Computed values

Calculations on a C atom (bonded to H and 2 C, and to 2 Ru of the surface) of intact adsorbed ZrCp(NMe2)3 on bare Ru(0001) surface (coverage 0.99 per nm²) with RPBE ΔSCF on r2SCAN+rVV10 geometries (remark: not checked against measurements; partly dissociated, with a bond stretched by over 18%) yield a core-level C 1s binding-energy shift (relative to C bonded to H, 2 C and Zr in gaseous ZrCp(NMe2)3, after adding the adsorbate-free surface's work function) of -0.48 eV.

Calculations on the gas-phase abstraction ScCp2Cl + SiCl3 → ScCp2 + SiCl4 with r2SCAN-D4//ωB97X-D3(BJ) (remark: the same calculation in ωB97M-V missed its lab check on activation energies; the saddle lies below the separated products) yield an activation enthalpy at 298 K (from separated reactants, doublet path) of -52.2 kJ/mol.

Calculations on Pca2₁ ZrO2 with 12.5% Ga on cation sites, compensated by vacancies on 3.12% of O sites (clamped to the polar phase's (001) plane at +2% biaxial strain, in its own lowest orientation, one quasi-random Zr28Ga4O62 cell) with DFT-PBEsol (remark: not checked against measurements; the best-oriented polar phase is strongly distorted) yield a shortest edge of the pseudocubic cell of 4.979 Å, a middle edge of the pseudocubic cell of 5.137 Å and a longest edge of the pseudocubic cell of 5.354 Å.

Calculations on H_i-Ta_Hf in ordered Hf0.5Zr0.5O2 (space group No. 7) (net spin 0 μB at charge +2 and 1 μB at charge +1) with HISS + one-dimensional multiphonon theory with HSE06 coupling (remark: one charge is never the lowest (negative U); the pair isn't bound at some charges; from an extrapolated curve; near or past the s-wave limit, so it only shows fast capture; such values missed their lab check badly, and real capture can be far faster) yield a direct multiphonon capture cross-section at 300 K (electron capture at charge +2) of 2.6e-14 cm².

Calculations on a Ga atom (bonded to 4 O at 1.82 to 1.90 Å) (the lower in coupling of 2 such) in amorphous Ga-Zn-O with Ga:Zn = 1:1 (defect-free, quenched sample 7) with r2SCAN with semicore states (remark: such values missed their lab check; a learned potential made the glass) yield a quadrupole coupling C_Q of ⁷¹Ga of 23.9 MHz.

Calculations on a single interstitial Mo atom in a-Y2O3 (mean over cells' lowest sites) with PBEsol on r2SCAN geometries (remark: not checked against measurements; a learned potential made the glass; an electronic state is unsure) yield a transition level above valence band (+3/+2) of 2.33 eV.

Calculations on solid Ti(OCH2tBu)2(C6H6NO)2 (C6H6NO has SMILES [O-]Cc1ccccn1) (molecular crystal, space group Cc, 2 formula units per primitive cell) with r2SCAN-D4//rev-vdW-DF2 (remark: the same calculation in rev-vdW-DF2 missed its lab check on differences between like compounds) yield a static sublimation energy (no vibrations) of 166.4 kJ/mol, a sublimation enthalpy at 298 K (estimated as the static energy minus 2RT) of 161.4 kJ/mol and a D4 dispersion part of the static sublimation energy of 96.6 kJ/mol.

With PW6B95-D3(BJ)//ωB97X-D3(BJ), we obtain for the gas-phase protolysis Rh(EtCp)(chd) + HBr → Rh(chd)Br + EtCpH (EtCpH: 1-ethylcyclopentadiene, chd: 1,3-cyclohexadiene) (remark: the same calculation in ωB97M-V missed its lab check on activation energies; the saddle lies below the separated products) an activation enthalpy at 298 K (from separated reactants, singlet path) of 54.5 kJ/mol.